DFT results

* PtCu2Al2 (space group P3m1), (11-20) surface, 6.1 Å film: MACE-MPA-0 (machine-learned potential) surface energy 1.16 J/m²
* Y3Pd2Zn (space group P-3m1), (10-10) surface, 4.3 Å film: r2SCAN+rVV10 surface energy 1.36 J/m²
* TiBi4 (space group C2/c), (001) surface, 4.5 Å film: DFT (PBEsol) surface energy 0.56 J/m²
* trigonal SnLiRbCl6(11-20) slab (space group P312, trigonal), film thickness 9.7 Å: PBEsol+D3(BJ) (remark: doubtful: it includes the strain energy of another functional's geometry) surface energy 0.48 J/m²
* tetragonal SnLa5Te4(110) slab (space group I4/m, tetragonal), film thickness 14.4 Å: DFT (PBEsol) surface energy 0.67 J/m²
* orthorhombic BiInMg(001) slab (space group Pnma, orthorhombic), film thickness 12.8 Å: DFT (r2SCAN) surface energy 0.52 J/m²
* hexagonal KHBr2(11-20) slab (space group P63/mmc, hexagonal), film thickness 5.1 Å: DFT (r2SCAN) surface energy 0.11 J/m²
* Ba2SeTe (space group R-3m), (11-20) surface, 9.5 Å film: r2SCAN+SOC (remark: doubtful: it includes the strain energy of another functional's geometry) surface energy 0.58 J/m²
* ScHfCu (space group P4/nmm), (100) surface, 7.8 Å film: DFT (r2SCAN) surface energy 1.85 J/m²
* Ra2TlTaO6 (space group Fm-3m), (110) surface, 6.0 Å film: HSE12s (remark: doubtful: it includes the strain energy of another functional's geometry) surface energy 1.09 J/m²
* Zr5Fe4Rh (space group P4/mmm), (110) surface, 8.9 Å film: HSE03 (remark: doubtful: it includes the strain energy of another functional's geometry) surface energy 1.62 J/m²
* LiScAuAl (space group F-43m), (110) surface, 9.0 Å film: DFT (r2SCAN) surface energy 1.35 J/m²
* monoclinic NbZrNO3(100) slab (space group P21, monoclinic), film thickness 14.9 Å: HISS (remark: doubtful: it includes the strain energy of another functional's geometry) surface energy 1.43 J/m²
* orthorhombic FeSr2O3(010) slab (space group Immm, orthorhombic), film thickness 7.6 Å: DFT (r2SCAN) surface energy 1.03 J/m²
* monoclinic ordered In0.4Al0.6P0.4As0.6(100) slab (space group C2, monoclinic), film thickness 9.1 Å: DFT (PBEsol) surface energy 0.97 J/m²
* tetragonal CoIr2Ru(110) slab (space group P4/mmm, tetragonal), film thickness 5.7 Å: DFT (PBEsol) surface energy 3.37 J/m²